amorphous InGaZnO4 of low density (5.24 g/cm³), Ga atom (bonded to 4 O; 3.67 Å from the defect) at an O vacancy (charge +2; the missing O was bonded to 2 Ga and 1 Zn; nearest metals Zn at 1.7 Å, Ga at 2.6 Å, Ga at 2.8 Å, Ga at 3.6 Å and Ga at 3.7 Å)
functional: LAK on r2SCAN geometries
remark: such values missed their lab check; a learned potential made the glass; includes a lasting rearrangement of the glass
⁷¹Ga quadrupolar coupling constant C_Q: 22.7 MHz